Crystal; Space group; Case; Theory; Remark; Result
Pb₃MoO₆; C2/m; biaxially strained by -1% in the (001) plane; GGA-PBEsol; -; "orientationally averaged effective hole mass (harmonic average) 0.551 mₑ; median optical transition energy 3.942 eV; elastic strain energy 1.191 meV atom⁻¹; half-trace of the in-plane stress tensor (compression negative) -1.150 GPa"
ordered Ge₀.₂Si₀.₈C; P3m1; -; r²SCAN; -; "orientationally averaged effective hole mass (harmonic average) 0.547 mₑ; Hill shear modulus 192.7 GPa; modulus of elasticity (Hill average) 447.5 GPa; C11 508.7 GPa; C12 101.1 GPa"
ordered Rb₁.₅K₀.₅CuSb; Pm; uniaxial [100] strain of -3.6%; GLLB-SC; doubtful; orientationally averaged effective hole mass (harmonic average) 2.402 mₑ
ordered ZnS₀.₂₅Te₀.₇₅; P3m1; -; r²SCAN; -; orientationally averaged effective hole mass (harmonic average) 0.289 mₑ
B3 MgTe; -; under an applied pressure of 4.5 GPa; r²SCAN; -; orientationally averaged effective hole mass (harmonic average) 0.453 mₑ
AsOF; Cc; biaxially strained by +2% in the (100) plane; rVV10; -; "orientationally averaged effective hole mass (harmonic average) 1.458 mₑ; elastic strain energy 1.851 meV atom⁻¹; half-trace of the in-plane stress tensor (compression negative) 0.853 GPa"
NiWO₄; P2/c; uniaxial [010] strain of +1.5%; GGA-PBEsol; doubtful; orientationally averaged effective hole mass (harmonic average) 1.055 mₑ
Zn₂SnPbW₂O₁₂; P3̄; -; GGA-PBEsol; doubtful; orientationally averaged effective hole mass (harmonic average) 3.153 mₑ